{"compound": "HfWSiGe", "space_group": "P2_1/m", "method": "PET-OMat-S (machine-learned potential)", "remark": "doubtful: it relaxed to a cell whose proportions differ from the given one's by over 8%", "lowest optical phonon at the zone centre (negative if imaginary) [cm⁻¹]": 77.28}
{"compound": "Sc3AgZn2", "space_group": "P-3m1", "method": "PET-OMat-S (machine-learned potential)", "lowest optical phonon at the zone centre (negative if imaginary) [cm⁻¹]": 77.55}
{"compound": "Ni5Co2Pt4", "space_group": "Cm", "method": "MACE-MPA-0 (machine-learned potential)", "lowest optical phonon at the zone centre (negative if imaginary) [cm⁻¹]": 88.09}
{"compound": "YOs2", "space_group": "Fd-3m", "method": "PET-OMat-S (machine-learned potential)", "lowest optical phonon at the zone centre (negative if imaginary) [cm⁻¹]": 40.64}